Calculated properties

- CuInAg (P21/m): LDA density of states within about 0.2 eV of the Fermi level 0.253 states/eV per atom
- AsPRh2Ti2 (P-4m2, tetragonal), at the lattice parameters of Zr2Rh2AsP: r2SCAN mean distance to the nearest neighbour 2.597 Å, mean distance from the Ti site to its 4 nearest neighbours 2.605 Å